[DFT-HSE06] P substituting for In near the interface of Al₂O₃ with In-terminated InP(001), 8.6 Å into the InP from interface 2, the lower cation-terminated (001) face of InP against Al2O3, at a site bonded to 4 P (remark: one site in one model; one charge is only metastable; this method missed its lab check): energy of the 0/-1 transition level relative to the valence-band edge of InP = 1.71 eV, energy from the 0/-1 defect transition level up to the InP CBM = -0.39 eV, Fermi level above the amorphous Al₂O₃ VBM at which charge states 0 and -1 have equal formation energy = 2.94 eV, thermodynamic transition level (0/-1), energy below the conduction band minimum of amorphous Al₂O₃ = 2.49 eV
[DFT-HSE06] In substituting for P near the pseudomorphic In₀.₅Ga₀.₅As/InP(001) interface, 2.1 Å into the InP from interface 1, at a site bonded to 4 In (remark: one site in one model; this method missed its lab check): energy of the 0/-1 transition level relative to the valence-band edge of InP = 0.95 eV, energy from the 0/-1 defect transition level up to the InP CBM = 0.37 eV
[TASK] single O vacancy near where HfO₂ meets the In-terminated (001) face of InP, 3.3 Å into the amorphous HfO2 from interface 1, the upper cation-terminated (001) face of InP against HfO2, at a site bonded to 4 Hf (remark: one site in one model; one charge is only metastable; not converged with the cell's size; a lower structure may be missing; the same calculation in HSE06 missed its lab check): energy of the +2/+1 transition level relative to the valence-band edge of InP = 5.17 eV, energy of the +2/0 transition level relative to the valence-band edge of InP = 3.62 eV